Relaxed structures from a DFT study of SiH3CH3 adsorbed on Si-terminated tetragonal WSi2(112) precovered with 4.8 CH3 per nm²

They can include metastable forms and reference structures, such as a clean host or a free molecule. Learned potentials proposed many of the starting structures, and made any amorphous part.

A slab (C7H24Si61W24), relaxed in rev-vdW-DF2 with the first 48 atoms held:
116
Lattice="12.8777 0 0 -3.2607 9.6582 0 0 0 27.5" pbc="T T F"
Si 3.079 3.092 6
Si 9.518 3.092 6
Si -0.154 6.311 6
Si 6.285 6.311 6
Si 3.051 9.531 6
Si 9.49 9.531 6
Si 5.51 2.3 6.67
Si 11.949 2.3 6.67
Si 2.276 5.519 6.67
Si 8.715 5.519 6.67
Si -0.957 8.739 6.67
Si 5.482 8.739 6.67
W 1.479 1.485 7.322
W 7.918 1.485 7.322
W 4.685 4.705 7.322
W 11.124 4.705 7.322
W 1.451 7.924 7.322
W 7.89 7.924 7.322
Si 3.887 0.671 7.973
Si 10.326 0.671 7.973
Si 0.654 3.89 7.973
Si 7.093 3.89 7.973
Si 3.86 7.109 7.973
Si 10.299 7.109 7.973
Si 3.085 3.098 8.643
Si 9.524 3.098 8.643
Si -0.148 6.317 8.643
Si 6.29 6.317 8.643
Si 3.057 9.537 8.643
Si 9.496 9.537 8.643
W 5.493 2.283 9.294
W 11.932 2.283 9.294
W 2.26 5.503 9.294
W 8.699 5.503 9.294
W -0.973 8.722 9.294
W 5.465 8.722 9.294
Si 1.462 1.468 9.946
Si 7.901 1.468 9.946
Si 4.668 4.688 9.946
Si 11.107 4.688 9.946
Si 1.435 7.907 9.946
Si 7.874 7.907 9.946
Si 3.893 0.676 10.616
Si 10.332 0.676 10.616
Si 0.66 3.896 10.616
Si 7.099 3.896 10.616
Si 3.866 7.115 10.616
Si 10.304 7.115 10.616
W 3.085 3.1 11.257
W 9.525 3.1 11.259
W -0.148 6.319 11.263
W 6.292 6.319 11.258
W 3.058 9.539 11.258
W 9.497 9.538 11.257
Si 5.509 2.301 11.887
Si 11.947 2.303 11.889
Si 2.274 5.521 11.888
Si 8.716 5.52 11.888
Si -0.956 8.738 11.888
Si 5.481 8.74 11.887
Si 1.453 1.461 12.789
Si 7.893 1.463 12.793
Si 4.658 4.681 12.792
Si 11.1 4.683 12.802
Si 1.427 7.901 12.799
Si 7.865 7.901 12.788
W 3.906 0.692 13.137
W 10.345 0.69 13.138
W 0.674 3.908 13.142
W 7.111 3.91 13.139
W 3.88 7.13 13.137
W 10.316 7.131 13.141
Si 3.046 3.055 13.869
Si 9.483 3.06 13.872
Si -0.187 6.28 13.882
Si 6.249 6.28 13.869
Si 3.018 9.498 13.87
Si 9.452 9.498 13.867
Si 5.553 2.347 14.509
Si 12 2.336 14.511
Si 2.347 5.544 14.506
Si 8.737 5.584 14.507
Si -0.937 8.814 14.505
Si 5.527 8.785 14.508
C 5.54 2.337 16.412
C 11.974 2.3 16.414
C 2.405 5.516 16.407
C 8.715 5.561 16.41
C 5.517 8.774 16.412
C -0.977 8.871 16.407
H 2.077 0.248 16.727
H 3.442 5.317 16.726
H 8.531 0.125 16.781
H 11.277 1.54 16.796
H 4.819 1.61 16.814
H 0.11 2.087 16.792
H 6.548 2.088 16.781
H 5.283 3.343 16.781
H 11.676 3.29 16.792
H 1.742 4.746 16.828
H 7.96 4.862 16.801
H 9.711 5.265 16.775
H 2.114 6.503 16.801
H 8.503 6.575 16.788
H 4.79 8.053 16.815
H -1.75 8.204 16.817
H 6.524 8.517 16.779
H 0.006 8.581 16.81
H -0.765 5.715 17.297
Si -0.559 5.863 18.772
H 0.487 6.906 18.991
H 10.333 7.294 19.233
H -0.045 4.562 19.297
H 9.941 5.575 19.464
C 10.715 6.339 19.623
H -2.011 6.451 20.706

A slab (C7H24Si61W24), relaxed in rev-vdW-DF2 with the first 48 atoms held:
116
Lattice="12.8777 0 0 -3.2607 9.6582 0 0 0 27.5" pbc="T T F"
Si 3.079 3.092 6
Si 9.518 3.092 6
Si -0.154 6.311 6
Si 6.285 6.311 6
Si 3.051 9.531 6
Si 9.49 9.531 6
Si 5.51 2.3 6.67
Si 11.949 2.3 6.67
Si 2.276 5.519 6.67
Si 8.715 5.519 6.67
Si -0.957 8.739 6.67
Si 5.482 8.739 6.67
W 1.479 1.485 7.322
W 7.918 1.485 7.322
W 4.685 4.705 7.322
W 11.124 4.705 7.322
W 1.451 7.924 7.322
W 7.89 7.924 7.322
Si 3.887 0.671 7.973
Si 10.326 0.671 7.973
Si 0.654 3.89 7.973
Si 7.093 3.89 7.973
Si 3.86 7.109 7.973
Si 10.299 7.109 7.973
Si 3.085 3.098 8.643
Si 9.524 3.098 8.643
Si -0.148 6.317 8.643
Si 6.29 6.317 8.643
Si 3.057 9.537 8.643
Si 9.496 9.537 8.643
W 5.493 2.283 9.294
W 11.932 2.283 9.294
W 2.26 5.503 9.294
W 8.699 5.503 9.294
W -0.973 8.722 9.294
W 5.465 8.722 9.294
Si 1.462 1.468 9.946
Si 7.901 1.468 9.946
Si 4.668 4.688 9.946
Si 11.107 4.688 9.946
Si 1.435 7.907 9.946
Si 7.874 7.907 9.946
Si 3.893 0.676 10.616
Si 10.332 0.676 10.616
Si 0.66 3.896 10.616
Si 7.099 3.896 10.616
Si 3.866 7.115 10.616
Si 10.304 7.115 10.616
W 3.085 3.1 11.263
W 9.524 3.1 11.258
W -0.148 6.319 11.257
W 6.292 6.32 11.258
W 3.058 9.539 11.257
W 9.497 9.539 11.259
Si 5.507 2.302 11.888
Si 11.949 2.3 11.889
Si 2.277 5.519 11.888
Si 8.714 5.521 11.887
Si -0.958 8.742 11.888
Si 5.482 8.74 11.887
Si 1.455 1.464 12.802
Si 7.891 1.462 12.792
Si 4.659 4.682 12.799
Si 11.098 4.681 12.788
Si 1.425 7.9 12.789
Si 7.865 7.902 12.794
W 3.907 0.689 13.141
W 10.344 0.691 13.139
W 0.671 3.912 13.142
W 7.113 3.91 13.138
W 3.879 7.131 13.137
W 10.317 7.129 13.138
Si 3.046 3.061 13.882
Si 9.482 3.06 13.869
Si -0.193 6.279 13.867
Si 6.25 6.279 13.87
Si 3.019 9.495 13.868
Si 9.455 9.499 13.872
Si 5.577 2.326 14.507
Si 11.971 2.365 14.511
Si 2.294 5.597 14.506
Si 8.761 5.565 14.508
Si -0.906 8.775 14.508
Si 5.525 8.786 14.508
C 5.625 2.291 16.409
C 11.936 2.339 16.413
C 8.75 5.556 16.412
C 2.262 5.666 16.406
C -0.931 8.752 16.411
C 5.51 8.777 16.412
H 6.658 2.086 16.734
H 2.064 6.705 16.718
H 2.042 0.092 16.776
H 8.515 0.125 16.78
H 4.955 1.521 16.818
H 11.169 1.65 16.796
H 0.046 2.029 16.79
H 5.333 3.276 16.807
H 11.735 3.355 16.793
H 8.024 4.835 16.815
H 1.49 5.007 16.83
H 9.758 5.301 16.78
H 3.247 5.375 16.804
H 8.501 6.565 16.779
H -1.637 8.003 16.801
H 4.789 8.05 16.813
H 0.08 8.53 16.79
H 6.519 8.528 16.782
H 2.458 2.504 17.292
Si 2.573 2.722 18.767
H 3.651 3.728 19.003
H 3.908 0.686 19.289
H 1.28 3.294 19.251
H 2.169 0.367 19.477
C 2.96 1.111 19.649
H 3.048 1.271 20.733

A slab (C7H24Si61W24), relaxed in rev-vdW-DF2 with the first 48 atoms held:
116
Lattice="12.8777 0 0 -3.2607 9.6582 0 0 0 27.5" pbc="T T F"
Si 3.079 3.092 6
Si 9.518 3.092 6
Si -0.154 6.311 6
Si 6.285 6.311 6
Si 3.051 9.531 6
Si 9.49 9.531 6
Si 5.51 2.3 6.67
Si 11.949 2.3 6.67
Si 2.276 5.519 6.67
Si 8.715 5.519 6.67
Si -0.957 8.739 6.67
Si 5.482 8.739 6.67
W 1.479 1.485 7.322
W 7.918 1.485 7.322
W 4.685 4.705 7.322
W 11.124 4.705 7.322
W 1.451 7.924 7.322
W 7.89 7.924 7.322
Si 3.887 0.671 7.973
Si 10.326 0.671 7.973
Si 0.654 3.89 7.973
Si 7.093 3.89 7.973
Si 3.86 7.109 7.973
Si 10.299 7.109 7.973
Si 3.085 3.098 8.643
Si 9.524 3.098 8.643
Si -0.148 6.317 8.643
Si 6.29 6.317 8.643
Si 3.057 9.537 8.643
Si 9.496 9.537 8.643
W 5.493 2.283 9.294
W 11.932 2.283 9.294
W 2.26 5.503 9.294
W 8.699 5.503 9.294
W -0.973 8.722 9.294
W 5.465 8.722 9.294
Si 1.462 1.468 9.946
Si 7.901 1.468 9.946
Si 4.668 4.688 9.946
Si 11.107 4.688 9.946
Si 1.435 7.907 9.946
Si 7.874 7.907 9.946
Si 3.893 0.676 10.616
Si 10.332 0.676 10.616
Si 0.66 3.896 10.616
Si 7.099 3.896 10.616
Si 3.866 7.115 10.616
Si 10.304 7.115 10.616
W 3.086 3.099 11.263
W 9.525 3.1 11.258
W -0.148 6.319 11.257
W 6.292 6.32 11.258
W 3.058 9.539 11.257
W 9.497 9.539 11.259
Si 5.508 2.302 11.887
Si 11.949 2.3 11.889
Si 2.277 5.518 11.888
Si 8.715 5.521 11.887
Si -0.958 8.741 11.888
Si 5.482 8.74 11.887
Si 1.455 1.464 12.802
Si 7.892 1.461 12.792
Si 4.66 4.681 12.799
Si 11.098 4.681 12.789
Si 1.426 7.899 12.789
Si 7.865 7.902 12.794
W 3.908 0.689 13.142
W 10.344 0.691 13.139
W 0.672 3.911 13.142
W 7.113 3.91 13.137
W 3.879 7.13 13.137
W 10.317 7.129 13.138
Si 3.047 3.06 13.882
Si 9.483 3.06 13.869
Si -0.192 6.279 13.868
Si 6.251 6.278 13.87
Si 3.019 9.494 13.868
Si 9.456 9.499 13.872
Si 5.582 2.323 14.504
Si 11.973 2.363 14.511
Si 2.298 5.592 14.507
Si 8.761 5.564 14.508
Si -0.905 8.774 14.508
Si 5.527 8.785 14.509
C 5.639 2.287 16.406
C 11.942 2.342 16.414
C 8.751 5.555 16.412
C 2.263 5.651 16.408
C -0.932 8.748 16.411
C 5.513 8.774 16.412
H 6.676 2.09 16.726
H 2.053 6.685 16.726
H 2.03 0.084 16.778
H 8.52 0.123 16.781
H 4.978 1.51 16.816
H 11.186 1.643 16.8
H 0.057 2.05 16.79
H 5.341 3.269 16.807
H 11.725 3.356 16.789
H 8.025 4.835 16.815
H 1.499 4.98 16.826
H 9.758 5.3 16.78
H 3.252 5.369 16.805
H 8.503 6.564 16.779
H -1.63 7.992 16.799
H 4.79 8.049 16.814
H 0.081 8.536 16.791
H 6.52 8.523 16.782
H 2.491 2.465 17.319
Si 2.66 2.662 18.792
H 3.649 3.762 19.001
H 4.214 0.761 19.207
H 1.345 3.098 19.352
H 2.525 0.263 19.459
C 3.244 1.08 19.616
H 3.364 1.226 20.699

A slab (C7H24Si61W24), relaxed in rev-vdW-DF2 with the first 48 atoms held:
116
Lattice="12.8777 0 0 -3.2607 9.6582 0 0 0 27.5" pbc="T T F"
Si 3.079 3.092 6
Si 9.518 3.092 6
Si -0.154 6.311 6
Si 6.285 6.311 6
Si 3.051 9.531 6
Si 9.49 9.531 6
Si 5.51 2.3 6.67
Si 11.949 2.3 6.67
Si 2.276 5.519 6.67
Si 8.715 5.519 6.67
Si -0.957 8.739 6.67
Si 5.482 8.739 6.67
W 1.479 1.485 7.322
W 7.918 1.485 7.322
W 4.685 4.705 7.322
W 11.124 4.705 7.322
W 1.451 7.924 7.322
W 7.89 7.924 7.322
Si 3.887 0.671 7.973
Si 10.326 0.671 7.973
Si 0.654 3.89 7.973
Si 7.093 3.89 7.973
Si 3.86 7.109 7.973
Si 10.299 7.109 7.973
Si 3.085 3.098 8.643
Si 9.524 3.098 8.643
Si -0.148 6.317 8.643
Si 6.29 6.317 8.643
Si 3.057 9.537 8.643
Si 9.496 9.537 8.643
W 5.493 2.283 9.294
W 11.932 2.283 9.294
W 2.26 5.503 9.294
W 8.699 5.503 9.294
W -0.973 8.722 9.294
W 5.465 8.722 9.294
Si 1.462 1.468 9.946
Si 7.901 1.468 9.946
Si 4.668 4.688 9.946
Si 11.107 4.688 9.946
Si 1.435 7.907 9.946
Si 7.874 7.907 9.946
Si 3.893 0.676 10.616
Si 10.332 0.676 10.616
Si 0.66 3.896 10.616
Si 7.099 3.896 10.616
Si 3.866 7.115 10.616
Si 10.304 7.115 10.616
W 3.085 3.1 11.257
W 9.525 3.1 11.259
W -0.148 6.319 11.263
W 6.292 6.319 11.258
W 3.058 9.539 11.258
W 9.497 9.539 11.257
Si 5.509 2.301 11.887
Si 11.947 2.303 11.889
Si 2.274 5.521 11.888
Si 8.716 5.52 11.888
Si -0.956 8.738 11.887
Si 5.481 8.74 11.887
Si 1.453 1.461 12.79
Si 7.893 1.463 12.793
Si 4.658 4.681 12.792
Si 11.1 4.684 12.801
Si 1.426 7.901 12.799
Si 7.865 7.901 12.788
W 3.906 0.692 13.137
W 10.345 0.69 13.138
W 0.674 3.908 13.142
W 7.111 3.91 13.139
W 3.88 7.13 13.137
W 10.316 7.131 13.141
Si 3.047 3.055 13.869
Si 9.483 3.06 13.872
Si -0.187 6.28 13.882
Si 6.249 6.279 13.869
Si 3.018 9.498 13.87
Si 9.452 9.499 13.867
Si 5.555 2.345 14.508
Si 11.999 2.337 14.511
Si 2.346 5.544 14.507
Si 8.738 5.584 14.508
Si -0.936 8.814 14.505
Si 5.528 8.784 14.508
C 5.541 2.335 16.412
C 11.976 2.302 16.414
C 2.401 5.516 16.407
C 8.714 5.56 16.411
C 5.518 8.773 16.412
C -0.977 8.872 16.407
H 2.079 0.249 16.726
H 3.436 5.312 16.729
H 8.531 0.123 16.781
H 11.275 1.546 16.797
H 4.821 1.608 16.814
H 0.111 2.084 16.79
H 6.55 2.087 16.781
H 5.284 3.342 16.781
H 11.684 3.295 16.792
H 1.734 4.748 16.827
H 7.958 4.864 16.801
H 9.709 5.261 16.777
H 2.113 6.504 16.801
H 8.505 6.575 16.788
H 4.792 8.052 16.815
H -1.751 8.206 16.816
H 6.525 8.517 16.779
H 0.006 8.58 16.81
H -0.777 5.725 17.313
Si -0.577 5.887 18.787
H 0.5 6.9 19
H 10.359 7.386 19.215
H -0.108 4.578 19.334
H 9.911 5.683 19.466
C 10.707 6.425 19.62
H -2.022 6.546 20.703

A slab (C7H24Si61W24), relaxed in rev-vdW-DF2 with the first 48 atoms held:
116
Lattice="12.8777 0 0 -3.2607 9.6582 0 0 0 27.5" pbc="T T F"
Si 3.079 3.092 6
Si 9.518 3.092 6
Si -0.154 6.311 6
Si 6.285 6.311 6
Si 3.051 9.531 6
Si 9.49 9.531 6
Si 5.51 2.3 6.67
Si 11.949 2.3 6.67
Si 2.276 5.519 6.67
Si 8.715 5.519 6.67
Si -0.957 8.739 6.67
Si 5.482 8.739 6.67
W 1.479 1.485 7.322
W 7.918 1.485 7.322
W 4.685 4.705 7.322
W 11.124 4.705 7.322
W 1.451 7.924 7.322
W 7.89 7.924 7.322
Si 3.887 0.671 7.973
Si 10.326 0.671 7.973
Si 0.654 3.89 7.973
Si 7.093 3.89 7.973
Si 3.86 7.109 7.973
Si 10.299 7.109 7.973
Si 3.085 3.098 8.643
Si 9.524 3.098 8.643
Si -0.148 6.317 8.643
Si 6.29 6.317 8.643
Si 3.057 9.537 8.643
Si 9.496 9.537 8.643
W 5.493 2.283 9.294
W 11.932 2.283 9.294
W 2.26 5.503 9.294
W 8.699 5.503 9.294
W -0.973 8.722 9.294
W 5.465 8.722 9.294
Si 1.462 1.468 9.946
Si 7.901 1.468 9.946
Si 4.668 4.688 9.946
Si 11.107 4.688 9.946
Si 1.435 7.907 9.946
Si 7.874 7.907 9.946
Si 3.893 0.676 10.616
Si 10.332 0.676 10.616
Si 0.66 3.896 10.616
Si 7.099 3.896 10.616
Si 3.866 7.115 10.616
Si 10.304 7.115 10.616
W 3.085 3.1 11.262
W 9.525 3.1 11.258
W -0.148 6.319 11.258
W 6.292 6.32 11.259
W 3.058 9.539 11.258
W 9.497 9.539 11.259
Si 5.508 2.302 11.888
Si 11.949 2.3 11.888
Si 2.277 5.519 11.888
Si 8.715 5.521 11.887
Si -0.958 8.741 11.889
Si 5.481 8.74 11.887
Si 1.454 1.463 12.8
Si 7.892 1.462 12.792
Si 4.659 4.682 12.799
Si 11.098 4.682 12.788
Si 1.425 7.901 12.791
Si 7.865 7.901 12.793
W 3.907 0.689 13.142
W 10.344 0.691 13.138
W 0.672 3.911 13.142
W 7.113 3.911 13.137
W 3.879 7.131 13.137
W 10.317 7.128 13.138
Si 3.045 3.061 13.879
Si 9.481 3.061 13.869
Si -0.192 6.28 13.87
Si 6.25 6.279 13.871
Si 3.018 9.496 13.87
Si 9.454 9.499 13.871
Si 5.569 2.336 14.506
Si 11.962 2.372 14.506
Si 2.296 5.595 14.507
Si 8.758 5.569 14.509
Si -0.914 8.784 14.511
Si 5.523 8.79 14.509
C 5.604 2.322 16.408
C 11.944 2.336 16.407
C 2.281 5.634 16.409
C 8.751 5.555 16.412
C -0.934 8.754 16.415
C 5.511 8.781 16.412
H 6.63 2.099 16.743
H 2.091 6.667 16.743
H 2.03 0.087 16.793
H 8.516 0.13 16.78
H 4.914 1.579 16.831
H 11.143 1.692 16.798
H 0.035 1.953 16.766
H 5.335 3.322 16.786
H -1.062 3.358 16.8
H 8.022 4.837 16.815
H 1.513 4.972 16.834
H 3.271 5.333 16.789
H 9.758 5.293 16.778
H 8.51 6.564 16.784
H -1.63 7.997 16.804
H 4.79 8.056 16.815
H 0.081 8.54 16.788
H 6.519 8.533 16.781
H 2.311 2.513 17.543
C 2.572 2.566 18.611
H 3.32 3.364 18.73
H 3.044 1.615 18.895
H 0.375 4.157 19.238
H 0.088 1.78 19.598
Si 1.064 2.907 19.679
H 1.471 3.074 21.106
